Computed values

r2SCAN+rVV10 predicts that K3Au3Sb2 (R-3m) has a formation energy of -0.51 eV/atom. r2SCAN meta-GGA gives Rb2UNpN4 (P2/m) a formation energy of -1.11 eV/atom. r2SCAN meta-GGA predicts that NbRh4Ga3 (Pmma) has a formation energy of -0.66 eV/atom. r2SCAN meta-GGA gives Hf2Ni2Al (Cmmm) a formation energy of -0.53 eV/atom. r2SCAN+rVV10 gives BaBiBSe4 (P21/m) a formation energy of -0.91 eV/atom. r2SCAN meta-GGA gives Mg4Pd5Pt4 (I4/m) a formation energy of -0.57 eV/atom. r2SCAN+rVV10 gives Rb2SnBrCl5 (I4mm) a formation energy of -1.76 eV/atom. r2SCAN meta-GGA gives SrCu2 (P6/mmm) a formation energy of -0.03 eV/atom. r2SCAN+U gives MgCoF5 (C2/c) a formation energy of -2.83 eV/atom. r2SCAN meta-GGA predicts that Sc2Se2S (C2/m) has a formation energy of -1.98 eV/atom. r2SCAN meta-GGA predicts that Rb3RuF6 (P-1) has a formation energy of -2.60 eV/atom. r2SCAN meta-GGA predicts that Mg6ZnGa5 (Cmmm) has a formation energy of -0.12 eV/atom. r2SCAN meta-GGA predicts that CaPtZn2 (Pnma) has a formation energy of -0.68 eV/atom. r2SCAN meta-GGA predicts that NaLi2Cu2O4 (C2/m) has a formation energy of -1.38 eV/atom. r2SCAN meta-GGA predicts that Fr3RbF4 (Cmmm) has a formation energy of -2.77 eV/atom. r2SCAN meta-GGA gives CoAuZn2 (P4/mmm) a formation energy of -0.10 eV/atom.